crystal; symmetry; system; method; remark; first (lowest) phonon-scattering resonance frequency, from phase shifts, whether sharp or broad [THz]
zinc-blende InP; F-43m; Fe on In's site, charge -1, 4 unpaired electrons; r²SCAN + T-matrix; "not checked against measurements; the defect's scattering is probably a little low; a charged defect's resonance can depend on the cell's size; leaves out scattering by the defect's spin or reorientation"; 2.4
ZnTe; F-43m; Si on Zn's site, neutral, Si relaxed off the site, like an interstitial beside a vacancy; r²SCAN + T-matrix; not checked against measurements; 2.5
periclase (MgO); -; Zr_Mg defect, charge state +1, 1 unpaired electron; HSE06 (partly with r²SCAN force constants) + T-matrix; "not checked against measurements; the defect's scattering is probably a little low; a charged defect's resonance can depend on the cell's size; leaves out scattering by the defect's spin or reorientation"; 5.2
3C-SiC; -; Zr_Si defect, electrically neutral; HSE06 (partly with r²SCAN force constants) + T-matrix; "not checked against measurements; from a small supercell, whose images affect the defect strongly"; 4.7